## gallium(III) arsenide (GaAs), complex of a substitutional oxygen impurity at the arsenic site and an arsenic-on-gallium antisite defect, charge 0, spin 1/2, about C3v symmetry, nucleus: As with 4 Ga at 2.45 to 2.51 Å, 4.54 Å from the atom with the most spin, mean of 6 alike
HSE results
remark: this charge is never the stable one; the cell is far too small for this state; the isotropic part lacks core polarization; in a test radical the isotropic part was over 25% off the all-electron value
⁷⁵As A-tensor principal value closest to zero: 70.3 MHz
⁷⁵As principal hyperfine coupling constant of intermediate magnitude: 73.7 MHz
⁷⁵As A-tensor principal value A$_{3}$ (ordered by increasing magnitude): 80.5 MHz

## argutite (germanium oxide), complex of a substitutional nitrogen impurity at the oxygen site and a substitutional arsenic impurity at the germanium site, charge +1, spin 1/2, about Cs symmetry, nucleus: As with 5 O at 1.81 to 1.86 Å and 1 N at 1.88 Å, part of the defect, 1.88 Å from the atom with the most spin
HSE results
remark: the isotropic part lacks core polarization; in a test radical the isotropic part was over 25% off the all-electron value
⁷⁵As A-tensor principal value closest to zero: -98.0 MHz
⁷⁵As principal hyperfine coupling constant of intermediate magnitude: -102 MHz
⁷⁵As A-tensor principal value A$_{3}$ (ordered by increasing magnitude): -113 MHz